| Formula | Case | Theory | Remark | Normalized projection of the VBM onto O atoms | Proportion of the conduction band edge derived from titanium states | Proportion of the conduction band edge derived from oxygen states |
|---|---|---|---|---|---|---|
| rutile-type TiO2 | (100) film clamped to the lattice of RhO2, space group Pnn2 | r2SCAN+rVV10 | not checked against measurements | 1 | 0.95 | 0.05 |